| crystal | space group | system | theory | result |
|---|---|---|---|---|
| Rh2Pt3Bi2Sb4 | P-3m1 | (0001) surface | r2SCAN+D3 | surface formation energy 0.50 J/m² |
| orthorhombic NbB | Pnma, No. 62 | oxygen at an interstitial site | r2SCAN | effective volume of one added oxygen atom 9.8 Å³ |
| BiNb3O9 | P21 | no spin | r2SCAN | theoretical electronic band gap 3.08 eV |
| rhombohedral BaCaTe2 | R-3m, No. 166 | (10-14) slab | r2SCAN+rVV10 | surface formation energy 0.41 J/m² |
| tetragonal Al4BiSb3 | I-42m, No. 121 | - | r2SCAN+rVV10 | V/N 29.8 Å^3/atom |
| hexagonal Pd3Pt3SnSi2 | P-6, No. 174 | - | r2SCAN | bulk elastic modulus 193 GPa |
| monoclinic Ni18Rh2O21 | C2/m, No. 12 | - | r2SCAN+U | ρ 6.86 g/cm^3; formation energy with respect to competing phases 33 meV atom⁻¹ |
| tetragonal HfZrFe2Ru2Si2 | P-4m2, No. 115 | - | r2SCAN | theoretical electronic band gap 0.60 eV |
| NbNiTe2 | Pmna | - | r2SCAN+rVV10 | V/N 22.8 Å^3/atom |
| Li12Ge2S5 | R-3m | (10-14) surface | r2SCAN | surface formation energy 0.51 J/m² |
| monoclinic SrCdB8O14 | Pm, No. 6 | - | r2SCAN | theoretical electronic band gap 3.99 eV |
| V7SiO20 | P-1 | - | r2SCANh | formation enthalpy -2.41 eV atom⁻¹ |
| B2 RhIn | - | (221) slab | r2SCAN+rVV10 | surface formation energy 1.73 J/m² |
| cubic IrPt7Si4 | P-43m, No. 215 | (111) slab | r2SCAN | Ead (intact CH4, r2SCAN) -0.13 eV |
| rhombohedral Ac2AsSe | R-3m, No. 166 | - | r2SCAN | magnetic moment per atom 0.00 μ_B/atom |
| orthorhombic TaOsIr | Pnma, No. 62 | (010) slab | r2SCAN | surface formation energy 2.57 J/m² |
| orthorhombic WCoSi | Ama2, No. 40 | - | r2SCAN | ρ 12.53 g/cm^3; formation energy with respect to competing phases -67 meV atom⁻¹; cohesive energy per atom 6.17 eV atom⁻¹; DOS at the Fermi level 0.22 per eV per atom |
| rhombohedral KLaS2 | R-3m, No. 166 | - | r2SCAN+rVV10 | ρ 3.51 g/cm^3; formation energy with respect to competing phases -108 meV atom⁻¹; cohesive energy per atom 5.03 eV atom⁻¹ |
| tetragonal Ta4Bi | I4/mmm, No. 139 | - | r2SCAN+rVV10 | magnetic moment per atom 0.00 μ_B/atom |
| famatinite-type In3GaAs4 | - | - | the study of doping limits (r2SCAN, against HSE06's band edges) | p-type doping limit above the VBM -0.60 eV; n-type Fermi-level pinning position below the conduction band edge -1.08 eV |
| hexagonal Mo3N4 | P6_3/m, No. 176 | - | r2SCAN | formation enthalpy -0.41 eV atom⁻¹ |
| LiMg2Pd | Fm-3m | (110) surface | r2SCAN | electron work function 3.85 eV |
| Pb2TeI2 | R-3m | - | HSE06+D3 | theoretical electronic band gap 1.91 eV |
| cubic Hf3ZrN4 | Pm-3m, No. 221 | - | r2SCAN | V/N 11.7 Å^3/atom |
| triclinic FeAl10Mo9O30 | P1, No. 1 | - | r2SCAN+U | ρ 4.67 g/cm^3; formation energy with respect to competing phases 93 meV atom⁻¹ |
| tetragonal SrPd9Hg2 | I4/mmm, No. 139 | - | r2SCAN | bulk elastic modulus 127 GPa |
| rhombohedral NiHf(BO3)2 | R-3, No. 148 | neutral missing oxygen atom | r2SCAN+U | change in net spin moment caused by a single vacancy 0.00 μ_B |
| orthorhombic BaNiO2 | Pnma, No. 62 | - | HSE06 | theoretical electronic band gap 3.16 eV |
| cubic Ta2ReCo | Fm-3m, No. 225 | (221) slab | r2SCAN | electron work function 4.12 eV |
| tetragonal Zn4Se3Cl2 | I-4m2, No. 119 | - | r2SCAN+rVV10 | bulk elastic modulus 35 GPa |
| Ni7Pt2B8 | C2/m | - | r2SCAN | elastic shear modulus 95 GPa; E-modulus 255 GPa |
| orthorhombic TiSi2O6 | Pbcn, No. 60 | - | r2SCAN | magnetic moment per atom 0.00 μ_B/atom |